An O atom (bonded to 4 In at 2.10 to 2.36 Å) in amorphous In-Ga oxide (In:Ga = 3:1) (defect-free, quenched sample 7) was studied in r²SCAN with semicore states (remark: such values missed their lab check; a learned potential made the glass), where its quadrupole coupling C_Q of ¹⁷O equals -2.73 MHz.
Within HSE06 on r²SCAN geometries, an O atom (bonded to 1 In and 2 Ga; 2.94 Å from the defect) at interstitial H (charge -1; as H on metal; nearest metals In at 1.8 Å, In at 1.9 Å, Ga at 2.6 Å, Ga at 3.0 Å and Ga at 3.1 Å) in amorphous In-Ga mixed oxide with a molar In-to-Ga ratio of 1:2 (remark: such values missed their lab check; a learned potential made the glass; usually not the lowest form at this charge; includes a lasting rearrangement of the glass) is found to have a quadrupole coupling C_Q of ¹⁷O of 5.71 MHz.
Within r2SCAN, an O atom (bonded to 2 In and 2 Zn; 2.49 Å from the defect) at an O vacancy with one H 2.6 Å away (charge -1; as H on metal; the missing O was bonded to 2 In and 2 Zn; the metals nearest to the vacant site are Zn at 1.6 Å, In at 1.9 Å, In at 2.1 Å, Zn at 2.5 Å and Zn at 3.5 Å) in a-InGaZnO (In:Ga:Zn = 2:1:1) (remark: such values missed their lab check; a learned potential made the glass; metals trap two of the electrons, and in HSE06 such forms are almost never as stable as charge +1) is found to have a quadrupole coupling C_Q of ¹⁷O of 2.46 MHz and a field-gradient asymmetry η of 0.76.
An O atom (bonded to 1 In, 1 Ga and 1 Zn; 3.71 Å from the defect) at interstitial H (charge -1; as a hydroxyl; nearest metals Ga at 2.3 Å, Zn at 2.5 Å, Ga at 2.5 Å, Ga at 2.8 Å and Zn at 3.0 Å) in a-InGaZnO (In:Ga:Zn = 1:1:2) was studied in r2SCAN (remark: such values missed their lab check; a learned potential made the glass; metals trap two of the electrons, and in HSE06 such forms are almost never as stable as charge +1; includes a lasting rearrangement of the glass; the sign means little, as η is near 1), where its quadrupole coupling C_Q of ¹⁷O equals 5.67 MHz and its field-gradient asymmetry η equals 0.95.
An O atom (bonded to 3 In and 1 Zn at 2.09 to 2.19 Å) in a-InGaZnO (In:Ga:Zn = 3:2:1) (pristine, quenched model 4) was studied in r²SCAN with semicore states (remark: such values missed their lab check; a learned potential made the glass), where its quadrupole coupling C_Q of ¹⁷O equals -2.60 MHz.
An O atom (bonded to 1 In and 2 Ga; 2.94 Å from the defect) at an O vacancy holding one H (charge +1; as H on metal; the missing O was bonded to 1 In and 2 Ga; nearest metals Ga at 1.9 Å, In at 2.3 Å, Ga at 2.8 Å, In at 3.5 Å and In at 3.6 Å) in amorphous In-Ga oxide (In:Ga = 1:1) was studied in r2SCAN (remark: such values missed their lab check; a learned potential made the glass), where its quadrupole coupling C_Q of ¹⁷O equals 5.53 MHz and its field-gradient asymmetry η equals 0.16.
An O atom (bonded to 1 In and 2 Ga; 2.80 Å from the defect) at an O vacancy holding two H (charge 0; as two H on metals; the missing O was bonded to 2 In, 1 Ga and 1 Zn; nearest metals In at 2.0 Å, In at 2.2 Å, Ga at 2.3 Å, Zn at 2.8 Å and Ga at 3.3 Å) in a-InGaZnO (In:Ga:Zn = 3:1:2) was studied in LAK on r²SCAN geometries (remark: such values missed their lab check; a learned potential made the glass; includes a lasting rearrangement of the glass), where its quadrupole coupling C_Q of ¹⁷O equals 5.04 MHz.
An O atom (bonded to 1 In, 2 Ga and 1 Zn at 1.84 to 2.23 Å) in a-InGaZnO (In:Ga:Zn = 1:4:1) (pristine, quenched model 8) was studied in LAK on r²SCAN geometries (remark: such values missed their lab check; a learned potential made the glass), where its quadrupole coupling C_Q of ¹⁷O equals -3.46 MHz.
An O atom (bonded to 1 Ga and 2 Zn at 1.82 to 1.92 Å) in amorphous Ga-Zn mixed oxide with a molar Ga-to-Zn ratio of 2:1 (pristine, quenched model 4) was studied in LAK on r²SCAN geometries (remark: such values missed their lab check; a learned potential made the glass; the sign means little, as η is near 1), where its quadrupole coupling C_Q of ¹⁷O equals -3.74 MHz.
An O atom (bonded to 1 Ga and 2 Zn at 1.81 to 1.91 Å) in amorphous Ga-Zn oxide (Ga:Zn = 1:1) (defect-free, quenched sample 7) was studied in LAK on r²SCAN geometries (remark: such values missed their lab check; a learned potential made the glass), where its quadrupole coupling C_Q of ¹⁷O equals 4.42 MHz.
Within LAK on r²SCAN geometries, an O atom (bonded to 1 Ga and 2 Zn; 3.73 Å from the defect) at an O vacancy with one H 2.0 Å away (charge -1; as H on metal; the missing O was bonded to 3 Ga; the metals nearest to the vacant site are Ga at 1.2 Å, Ga at 1.5 Å, Ga at 2.9 Å, Ga at 3.3 Å and Ga at 3.5 Å) in amorphous Ga-Zn mixed oxide with a molar Ga-to-Zn ratio of 5:1 (remark: such values missed their lab check; a learned potential made the glass; metals trap two of the electrons; includes a lasting rearrangement of the glass) is found to have a quadrupole coupling C_Q of ¹⁷O of 3.94 MHz.
Within r2SCAN, an O atom (bonded to 1 In and 3 Zn; 3.90 Å from the defect) at interstitial H (charge +1; as a hydroxyl; nearest metals In at 2.5 Å, In at 2.5 Å, In at 2.6 Å, In at 2.7 Å and In at 3.5 Å) in amorphous In-Zn mixed oxide with a molar In-to-Zn ratio of 1:2 (remark: such values missed their lab check; a learned potential made the glass; includes a lasting rearrangement of the glass) is found to have a quadrupole coupling C_Q of ¹⁷O of 2.40 MHz and a field-gradient asymmetry η of 0.75.
Within LAK on r²SCAN geometries, an O atom (bonded to 4 Zn; to 3 Zn without the defect; 3.85 Å from the defect) at interstitial H (charge -1; as a hydroxyl; nearest metals Ga at 2.3 Å, Ga at 2.5 Å, Ga at 2.5 Å, Zn at 3.0 Å and Zn at 3.5 Å) in amorphous Ga-Zn oxide (Ga:Zn = 1:2) (remark: such values missed their lab check; a learned potential made the glass; metals trap two of the electrons, and in HSE06 such forms are almost never as stable as charge +1) is found to have a quadrupole coupling C_Q of ¹⁷O of 1.76 MHz.
An O atom (bonded to 3 Ga; 3.95 Å from the defect) (the higher in coupling of 2 such) at interstitial H (charge +1; as a hydroxyl; nearest metals Ga at 2.4 Å, Ga at 2.5 Å, Ga at 2.7 Å, Ga at 3.0 Å and Ga at 3.5 Å) in a-Ga2O3 was studied in LAK on r²SCAN geometries (remark: such values missed their lab check; a learned potential made the glass; includes a lasting rearrangement of the glass), where its quadrupole coupling C_Q of ¹⁷O equals 4.99 MHz.
Within r2SCAN, an O atom (bonded to 4 In; 3.45 Å from the defect) at interstitial H (charge -1; as a hydroxyl; nearest metals In at 2.2 Å, In at 2.5 Å, Zn at 2.5 Å, In at 2.9 Å and Zn at 3.2 Å) in amorphous In-Zn oxide (In:Zn = 2:1) (remark: such values missed their lab check; a learned potential made the glass; it may ionize in a larger cell; metals trap two of the electrons, and in HSE06 such forms are almost never as stable as charge +1) is found to have a quadrupole coupling C_Q of ¹⁷O of 2.41 MHz and a field-gradient asymmetry η of 0.77.
Within LAK on r²SCAN geometries, an O atom (bonded to 4 In; to 4 In and 1 Zn without the defect; 3.00 Å from the defect) at an O vacancy holding one H (charge -1; as H on metal; the missing O was bonded to 2 In and 2 Zn; nearest metals In at 1.6 Å, In at 2.0 Å, Zn at 2.1 Å, Zn at 3.2 Å and Zn at 3.5 Å) in a-InGaZnO (In:Ga:Zn = 5:1:3) (remark: such values missed their lab check; a learned potential made the glass; metals trap two of the electrons, and in HSE06 such forms are almost never as stable as charge +1) is found to have a quadrupole coupling C_Q of ¹⁷O of -2.32 MHz.